With HSE06, we obtain for NaCl-type stannous selenide (under biaxial strain of +2.25% in the (111) plane, other dimensions fixed) an energy relative to the unstrained cell of 9.646 meV/atom and a mean in-plane stress, positive in tension of 2.451 GPa.